wurtzite GaN (space group P63mc), defect pair of a Mg atom occupying a Ga lattice site and a F atom occupying a N lattice site, charge 0, spin 1/2, about C1 symmetry, nucleus: Ga with 3 N at 1.95 to 1.96 Å, with the most spin by DD-PBE0 on HSE06 geometries (remark: this charge is never the stable one) -> ⁶⁹Ga quadrupole coupling constant 25.6 MHz, integrated spin magnetization in the atom's Voronoi volume 0.384 electrons
beta-Ga2O3, defect pair of a Zr atom occupying a Ga lattice site and a Li atom occupying a Ga lattice site, charge +1, spin 1, on the Ga site with 4 O at a mean 1.84 Å and the Ga site with 6 O at a mean 2.00 Å, about C1 symmetry, nucleus: Ga with 6 O at 1.93 to 2.06 Å, 2.01 Å from the atom with the most spin by DD-PBE0 on HSE06 geometries -> ⁶⁹Ga quadrupole coupling constant 12.5 MHz, integrated spin magnetization in the atom's Voronoi volume -0.007 electrons